Simulation summary

Within HISS+SOC, Pb3Yb (space group #221) is found to have a density of states within about 0.2 eV of the Fermi level of 0.333 states/eV per atom. A (101)-oriented surface of GaInTe2 (space group #140) (7.8-Å-thick slab) was studied in DFT-r2SCAN (remark: doubtful: it includes the strain energy of another functional's geometry), where its surface energy equals 0.4 J/m2. Within DFT-PBEsol, a slab model of the (001) surface of Ga2NbV2 (film thickness ca. 10 Å, Miller indices {110} referred to the underlying tetragonal lattice) is found to have a net magnetic moment of 0.2 μB/atom. Within vdW-DF3-opt1, Mo2Se4Te2Zr (space group #8) is found to have a density of states within about 0.2 eV of the Fermi level of 0.515 states/eV per atom. Gd substituting for Y in BaYF5 (space group P4/mmm) (1 in 4) was studied in DFT-HSE06, where its calculated widest gap near the Fermi level equals 8.823 eV, its calculated gap between filled and empty levels equals 8.823 eV, its net spin moment of the cell equals 7 μB and its largest spin moment on one atom equals 6.841 μB. Within DFT-PBEsol, Ni2Pt7 (space group #162) is found to have a bulk modulus of 270 GPa. A (100)-oriented surface of B2Ca2O7Si (space group #113) (10.6-Å-thick slab) was studied in DFT-PBEsol, where its calculated band gap equals 4.8 eV. Within DFT-r2SCAN, a (100)-oriented surface of CsCuBr3 (cesium copper tribromide) (space group #139) (14.6-Å-thick slab) is found to have an ionization energy of 6.3 eV. Within DFT-r2SCAN, a (11-20)-oriented surface of Br3InSn (space group #161) (11.9-Å-thick slab) (remark: doubtful: the cells may differ in a second way, such as a distortion that only some of them made, so their differences needn't come from the stated change) is found to have an ionization energy of 6.0 eV. Within DFT-PBEsol, ScAg2Zn (space group P4mm) is found to have an elastic constant C13 of 89.77 GPa, an elastic constant C33 of 120.5 GPa, an elastic constant C44 of 55.86 GPa and a Poisson's ratio (Hill average) of 0.358. C2CaFe2 (space group #70) was studied in TM, where its density of states within about 0.4 eV of the Fermi level equals 0.355 states/eV per atom. NiPO4 (nickel(III) phosphate) (space group #109) was studied in TM, where its mean electron effective mass equals 1.43 m_e. Within DFT-PBEsol, AuBa4PSTe (space group #6) is found to have a formation energy of -1.3 eV/atom. Within DFT-HSE06, a (110) film of Y3Zn2Ga (about 8 Å thick) is found to have a density of states within about 0.2 eV of the Fermi level of 0.564 states/eV per atom. Within DFT-HSE06, Co11Cu3FeNi3 (space group #143) (dopants on mutually distant sites) (remark: doubtful: it includes the strain energy of another functional's geometry) is found to have an interaction energy of the pair (negative for attraction) of -0.024 eV. Within r2SCAN+SOC, Be substituting for Ga (next to 3 As and 1 P) in InGa3PAs3 (space group Pmm2) (1 in 12) (remark: doubtful) is found to have a substitution energy of 0.8 eV. Within DFT-r2SCAN, a neutral Os vacancy defect (VOs) (6-fold site) in MgZn2-type Os2Yb (supercell size: 36 atoms, chemical potential limit: Yb-rich) is found to have a formation energy of 2.4 eV. A neutral Cu interstitial in TaSn3S8 (space group P2/m) (24-atom cell) was studied in HSEsol, where its density of states within about 0.4 eV of the Fermi level equals 0.165 states/eV per atom. Ba6NNa16 (space group #229) was studied in vdW-DF-cx, where its density of states within about 0.4 eV of the Fermi level equals 0.760 states/eV per atom. Within N12, TaTi3C4 (space group Pm-3m) is found to have a density of states within about 0.4 eV of the Fermi level of 0.264 states/eV per atom. Te substituting for P in a sheet of LiAlP2S6 (1 in 8) was studied in DFT-r2SCAN, where its ionization energy equals 5.9 eV. Within DFT-r2SCAN, a substitutional Sr impurity at the Ba site (SrBa) in monoclinic Ba2BiO6Ta (1 out of 8) is found to have a lattice constant a of 10.44 Å, a lattice constant b of 6.043 Å, a lattice constant c of 6.119 Å, a mean distance from the doped site to its 5 nearest neighbours of 2.625 Å and a change in volume per atom of -0.273 %. Within HSEsol+SOC, Ba2LaAu (space group P4mm) is found to have a calculated band gap of 0.0 eV. A (100)-oriented surface of AlBN2 (space group #115) (12.6-Å-thick slab) was studied in HSE12s, where its calculated band gap equals 3.7 eV. Within DFT-r2SCAN, BrCl3Cs2F2Ge (space group #42) is found to have a volume of 29 Å³/atom. Within DFT (LDA), neutral H at an interstitial site (H_{i}) in CoGe2Ni3Si2 (space group #38) (relative to the pure elements, supercell of 32 atoms) (remark: doubtful: it includes the strain energy of another functional's geometry) is found to have a formation energy of 0.2 eV. A neutral Sc vacancy defect (VSc) in Mg2ScZn (space group #216) (relative to the pure elements, supercell of 32 atoms) was studied in OFR2 (remark: doubtful), where its formation energy equals -0.3 eV. Within DFT-HSE06, the (101) surface of Y3ScAg2 (space group P4/mmm) (13.6 Å film) is found to have a work function of 3.4 eV. Within HSE12s, a slab model of the (001) surface of Ba2Sr2Zn (with a thickness of about 13 Å, orientation given in the ordered crystal's own axes) is found to have a work function of 2.6 eV. A (110)-oriented surface of CoO4V (space group #63) (13.5-Å-thick slab) was studied in DFT-PBEsol (remark: doubtful), where its surface energy equals 1.7 J/m2. A (110)-oriented surface of Al2GeTe (space group #122) (19.0-Å-thick slab) was studied in SCAN (remark: doubtful: it includes the strain energy of another functional's geometry), where its surface energy equals 0.7 J/m2. A (010)-oriented surface of Cd2K2O4Sr (space group #12) (3.7-Å-thick slab) was studied in DFT-HSE06, where its calculated smallest direct gap equals 2.631 eV.